Computed values

Ta₂AgAl (#139) by SevenNet-l3i5 (machine-learned potential) -> E_f -0.02 eV/atom
LiTaSe₂ (#187) by SCAN -> E_f -0.99 eV/atom